Simulation summary

Q: What does PET-OMat-S (machine-learned potential) give for a neutral Sn-site vacancy (site 2 of 2) in a sheet of HfNbSn2S8 (36-atom cell, from the pure elements)?
A: The E_form is 3.4 eV.

Task: estimate the r²SCAN result for Cd substituting for Cu (site 2 of 2) in Tl3Cu3Ta2S8 [P1] (1 in 6).
Answer: total spin magnetic moment of the cell 1 Bohr magnetons and largest local spin magnetic moment μ_spin 0.112 Bohr magnetons

Task: estimate the r²SCAN result for LaTi2O6 [I-42m, tetragonal].
Answer: formation enthalpy -3.2 eV atom⁻¹

Task: estimate the rev-vdW-DF2 result for CaTlSCl [R3m, rhombohedral].
Answer: volume 28 Å³/atom

Q: What does HSE give for the (010) surface of Nb3WMo6 [P21/m] (9.0 Å film)?
A: The DOS within ~0.2 eV of E_F is 0.584 states/eV per atom.

Task: estimate the rev-vdW-DF2 result for a neutral Au-on-Mg antisite defect in MgAu3Cu [C2/c, monoclinic] (30-atom cell).
Answer: DOS within ~0.4 eV of E_F 0.293 states/eV per atom

Q: What does HSE give for the (11-20) surface of Ru2CoNi [R-3m, rhombohedral] (7.8 Å film)?
A: The calculated band gap E_g is 0.0 eV.

Q: What does HSE give for a neutral Xe interstitial in Rb3TaS2Se2 [Fmm2, orthorhombic] (32-atom cell, from the pure elements) (remark: doubtful: it includes the strain energy of another functional's geometry)?
A: The E_form is 2.0 eV.

Q: What does r²SCAN give for La2Sc2O4SeS [Amm2, orthorhombic]?
A: The average electron effective mass is 0.75 mₑ.

Q: What does DFT-LDA give for Ge3BiGaTe6 [Cm, monoclinic] (remark: doubtful: the average over energy may be far from the value at the Fermi level itself, and can even change the other way)?
A: The DOS within ~0.4 eV of E_F is 0.362 states/eV per atom.

Task: estimate the PBEsol+DMFT result for a neutral P-on-Mn antisite defect in BaMnP2O7 [P-1, triclinic] (44-atom cell).
Answer: largest screened d-shell local moment in the paramagnetic phase 4.875 Bohr magnetons and largest instantaneous d-shell magnetic moment 4.888 Bohr magnetons

Task: estimate the HSE result for the (100) surface of Ba2MnB2O6 [C2/m, monoclinic] (12.5 Å film) (remark: not the ground state).
Answer: IP 3.8 eV

Task: estimate the HISS result for the (11-20) surface of NiAgCu4 [P-3m1, trigonal] (7.8 Å film).
Answer: net magnetization 0.2 Bohr magnetons per atom

Task: estimate the DFT-LDA result for Ti4C3Bi [P63/mmc, hexagonal].
Answer: DOS within ~0.4 eV of E_F 0.486 states/eV per atom

Task: estimate the r2SCAN+rVV10 result for Pb2SBr2 [Cmcm, orthorhombic].
Answer: average electron effective mass 0.36 mₑ

Q: What does BLYP give for the (100) surface of ScRhAu2 [I-4m2] (6.1 Å film)?
A: The WF is 3.5 eV.